Simulation summary

When hexagonal ScNi3B2 (space group P6/mmm) is calculated with PET-OMat-S (machine-learned potential), the compression modulus is 205 GPa.

We ran PET-OMat-S (machine-learned potential) on AgAl2S3I (space group Cm) and found that its compression modulus is 36 GPa.

When orthorhombic Ta5Mn (space group Cmmm) (under biaxial strain of -4.5% in the (001) plane, other dimensions fixed) is calculated with SCAN+rVV10, the electronic density of states near the Fermi level (within about 0.2 eV) is 0.865 states/eV per atom.

When NaLiVF6 (space group P312) is calculated with r²SCAN, the formation energy from the elements is -3.14 eV/atom.

Experimentally, MnAlGe (Cu2Sb type, P4/nmm) has a saturation moment per atom of 0.567 μB. When orthorhombic manganese aluminum germanide (space group Pmmn) (spin spiral, turn angle 90°) is calculated with GGA-PBEsol, the magnetic moment is 0.00 μ_B/atom.

When rhombohedral boron monoselenide (space group R-3m) (at a pressure of 1 GPa) is calculated with HSE06+D3, the calculated E_g^dir is 3.969 eV and the directional harmonic mean hole mass ⟨1/m_h*⟩⁻¹ is 0.513 m_e.

When tetragonal Cu2MnSiSe4 (space group I-42m) is calculated with MACE-MPA-0 (machine-learned potential), the minimum optical phonon frequency ω_min at the Γ point (imaginary modes negative) is 59.29 cm^-1.

We ran HSE on HgMg2Zn2SeTe4 (space group Cm) (-1% biaxial strain in the (010) plane) and found that its calculated E_g^dir is 1.149 eV.

We ran MGGAC on Hf2CSe MAX phase ((0001)-plane biaxial strain: +2.4%) and found that its electronic density of states near the Fermi level (within about 0.2 eV) is 0.173 states/eV per atom.

When triclinic C4H12F4O2S2Ge2 (space group P-1) (at a pressure of 4.5 GPa) is calculated with rVV10, the effective mass of electrons is 1.21 m_e.

When trigonal Ga2Al4As3N3 (space group P3m1) is calculated with PET-OMat-S (machine-learned potential), the compression modulus is 90 GPa.

When trigonal plutonium(III) oxysulfide (space group P-3m1) (+1.6% uniaxial deformation along [0001]) is calculated with HSE12s, the magnetic moment is 2.00 μ_B/atom.

When pyrite iridium oxide is calculated with MS-PBEl, the electronic density of states near the Fermi level (within about 0.4 eV) is 0.621 states/eV per atom.

When tetragonal Ba4AsTe2I (space group I4/mmm) is calculated with HSE (remark: doubtful: it includes the strain energy of another functional's geometry), the formation energy from the elements is -1.85 eV/atom.

When CaZn2O3 (space group Immm) is calculated with GGA-PBEsol (remark: without LO-TO splitting), the highest-frequency Γ mode without LO–TO splitting is 628 cm^-1.

We ran r²SCAN on ScTiCo2 (space group P4/mmm) and found that its volume is 14.4 Å³ per atom.

We ran TM on monoclinic Hf2ReS5Te (space group Cm) (remark: doubtful: the average over energy may be far from the value at the Fermi level itself, and can even change the other way) and found that its electronic density of states near the Fermi level (within about 0.2 eV) is 0.412 states/eV per atom.

When tetragonal Ta2Pt (space group I4/mcm) is calculated with PET-OMat-S (machine-learned potential), the elastic stiffness c44 is 97.49 GPa, the ν_H is 0.316, the longitudinal wave velocity of the polycrystalline aggregate is 4.530 km/s, the polycrystalline transverse sound velocity is 2.350 km/s and the elastic-constant Debye temperature T_D is 300.3 K.

We ran r2SCAN+SOC on orthorhombic In3GaP3Sb (space group Amm2) and found that its volume is 26.4 Å³ per atom.

When tetragonal Fe7Ru3PdNi3 (space group P4mm) is calculated with GGA-PBEsol (remark: doubtful), the calculated band gap E_g is 0.00 eV.

We ran r²SCAN on tetragonal AgIn2AsSe2 (space group I-4m2) and found that its formation energy from the elements is -0.48 eV/atom.

We ran RPA@r2SCAN on monoclinic NbRu4Mo (space group C2/m) and found that its formation energy from the elements is 0.11 eV/atom.

When ScHf2In3 (space group Cmmm) is calculated with r²SCAN, the electronic density of states near the Fermi level (within about 0.2 eV) is 0.701 states/eV per atom.

When monoclinic Ag2Co2TeO6 (space group C2/m) is calculated with OFR2, the largest single-site spin moment (m_max) is 2.592 μB.

We ran rVV10 on C14H12Cl6Si2 (space group P-1) (at 1.5 GPa) and found that its effective mass of electrons is 1.63 m_e.

We ran TASK on tetragonal CdZnGe2As4 (space group I-4) (+0.8% uniaxial deformation along [001]) and found that its calculated band gap E_g is 0.75 eV.

We ran optB88-vdW on orthorhombic Nb6Pd3Au (space group Amm2) and found that its formation energy from the elements is -0.25 eV/atom.

When CuCoSnSe4 (space group Imma) (+3% biaxial strain in the (001) plane) is calculated with PET-OMAD-S (machine-learned potential), the E_strain is 11.45 meV per atom and the average in-plane stress (tensile positive) is 2.882 GPa.

We ran TASK on orthorhombic Ba4Mg4AsP3O2 (space group Amm2) and found that its calculated E_g^dir is 1.441 eV.

We ran GGA-PBEsol on tetragonal Ba2SeH2 (space group I4/mmm) and found that its minimum optical phonon frequency ω_min at the Γ point (imaginary modes negative) is 74.22 cm^-1, its orientationally averaged electronic relative permittivity ε_r,∞ is 5.452, its directionally averaged long-wavelength refractive index is 2.335 and its n_e − n_o is 0.001.

We ran GGA-PBEsol on cubic HfPdCuIn (space group F-43m) and found that its minimum optical phonon frequency ω_min at the Γ point (imaginary modes negative) is 116.0 cm^-1.

When NaAuH2S2 (space group Pm) is calculated with GGA-PBEsol, the calculated band gap E_g is 1.04 eV.